With N12, we obtain for Cu substituting for Ru (site 4 of 10) in MoRu5Co (P3m1) (10% Cu) (remark: doubtful: the cells may be in different spin or electronic states, so their differences needn't come from the stated change) a density of states within about 0.4 eV of the Fermi level of 1.049 states/eV per atom, a spin polarisation near the Fermi level of 0.34 %, a net spin moment of the cell of 0.618 μB and a largest spin moment on one atom of 0.844 μB.
With MVS, we obtain for a (010)-oriented monoclinic In3P2As surface (Cc, #9) (18.9 Å thin film) a calculated smallest direct gap of 1.900 eV.
Calculations on a (10-11)-oriented rhombohedral Fe2Sb3 surface (R-3c, #167) (10.4 Å thin film) with HSE06 yield a net magnetic moment of 0.96 μB per atom.
With MACE-MPA-0 (machine-learned potential), we obtain for the neutral Te vacancy (V_{Te}) (next to 3 Pb and 3 Sr) in trigonal Pb2SrTe3 (P-3m1, #164) (24-atom supercell, elemental reference states) a formation energy of 2.54 eV.